Simulation summary

At the DFT-PBEsol level, the potassium lanthanum zirconium oxide KLaZr2O6 [Amm2] shows a lowest zone-centre optic mode frequency (negative when imaginary) of -27.52 cm-1.

At the DFT-r2SCAN level, H6Na2O10SSe [P1] shows an electron effective mass of 0.80 m_e.

According to DFT-HSE06, a freestanding sheet of As2Br2HfTi has a calculated Eg^dir of 2.121 eV.

At the WC level, CdO4SiZn [Imma] shows a formation enthalpy of -1.79 eV atom⁻¹.